DFT results

| crystal | case | method | remark | result |
|---|---|---|---|---|
| non-crystalline Al₂O₃ with 7.2 surface OH groups per square nanometer | reaction [C2H3O2]* + AlMe2(OiPr) → Me* + [C2H3O2]AlMe(OiPr)* (AlMe2(OiPr) = isopropoxodimethylaluminium) at a full inhibitor layer of acetic acid (bound by AcOH + OH* → C2H3O2* + H2O; 5.4 per nm²), less one molecule per cell,, 1.11 nm² cell, gas at 10 Pa | transition-state theory on ωB97M-V//r2SCAN+rVV10 | not checked against measurements; an unconfirmed saddle; one patch of a glass that a learned potential made; the product can fall back, so it assumes a further step that takes 1 s; the reference layer relaxed to a lower form; the slab has a lower form; with estimated vibrations | log10 of the net rate per site in s⁻¹, ignoring competing reactions (150 °C) -15.3; log10 of the net rate per site in s⁻¹, ignoring competing reactions (250 °C) -13.4; log10 of the net rate per site in s⁻¹, ignoring competing reactions (350 °C) -14.0 |
| clean TiN (100) facet | reaction AlMe2(OiPr) → C5H12AlO* + H* (by C-H scission, on the surface's metal atoms; AlMe2(OiPr) = isopropoxodimethylaluminium), 1.16 nm² cell, gas at 10 Pa | transition-state theory on r2SCAN+rVV10 | this method missed its lab check on sticking probabilities; assumes that the H is carried off | log10 of the net rate per site in s⁻¹, ignoring competing reactions (150 °C) -8.9; log10 of the net rate per site in s⁻¹, ignoring competing reactions (250 °C) -4.8; log10 of the net rate per site in s⁻¹, ignoring competing reactions (350 °C) -2.0; log10 of the net rate per site in s⁻¹, ignoring competing reactions (450 °C) 0.0 |
| non-crystalline SiO₂ with 4.1 surface OH groups per square nanometer | reaction O-[C3H9Si]* + SiH2(NEt2)2 → O-SiH2(NEt2)* + [C3H9Si]NEt2 (SiH2(NEt2)2 = bis(diethylamino)silane) at a full inhibitor layer of (dimethylamino)trimethylsilane (bound by SiMe3(NMe2) + H* → SiC3H9* + C2H7N; 2.8 per nm²), less one molecule per cell,, 1.45 nm² cell, gas at 10 Pa | transition-state theory on rev-vdW-DF2//r2SCAN+rVV10 | not checked against measurements; from a constrained structure, not a true saddle; one patch of a glass that a learned potential made; the slab has a lower form; with estimated vibrations | log10 of the net rate per site in s⁻¹, ignoring competing reactions (150 °C) -22.8; log10 of the net rate per site in s⁻¹, ignoring competing reactions (250 °C) -19.2; log10 of the net rate per site in s⁻¹, ignoring competing reactions (350 °C) -16.7 |
| bare Ru(0001) | reaction Ru(EtCp)2 → C14H17Ru* + H* (by C-H scission; Ru(EtCp)2 = bis(ethylcyclopentadienyl)ruthenium) at a full inhibitor layer of aniline (bound by aniline → C6H6N* + ½ H2; 1.9 per nm²), 1.57 nm² cell, gas at 10 Pa | transition-state theory on r2SCAN+rVV10 | not checked against measurements; assumes that the H is carried off; with estimated vibrations | log10 of the net rate per site in s⁻¹, ignoring competing reactions (150 °C) 4.2; log10 of the net rate per site in s⁻¹, ignoring competing reactions (250 °C) 4.1; log10 of the net rate per site in s⁻¹, ignoring competing reactions (350 °C) 4.1 |